DFT results

crystal, case, method, remark, result
"aqueous Al-O scission with H2O2 as the etching species (no O-O cleavage, Al(OH)2(H2O)-OAl(OH)2(H2O) cluster for Al2O3)", "explicit solvation by 3 further H2O, 1 mol dm⁻³ etchant, mechanism in which the metal first coordinates the new ligand", ωB97M-V/SMD//B3LYP-D4, "this method missed its lab check; includes the metal's uptake of water; the metal may hold too few waters; forms with a further bridge, which can be much lower, were left out", ΔE_elec of the product complex vs. separated reactants -55.9 kJ mol⁻¹
otherwise clean Si(001)-(2×1) with one subsurface Sb atom directly below the reaction site, "reaction Cl* + H* → HCl(g) (recombinative desorption) at neighbouring atoms of two dimers in one row (Si-Cl and Si-H), 2.36 nm² supercell", transition-state theory on RPBE//r2SCAN+rVV10, r2SCAN+rVV10 missed its lab check on barriers; the products lie above the transition state; the saddle may be that of another motion, base-10 logarithm of the barrier-crossing rate constant in s⁻¹ at 400 °C -3.2; base-10 logarithm of the barrier-crossing rate constant in s⁻¹ at 600 °C 0.7; base-10 logarithm of the barrier-crossing rate constant in s⁻¹ at 800 °C 3.1; base-10 logarithm of the barrier-crossing rate constant in s⁻¹ at 1000 °C 4.8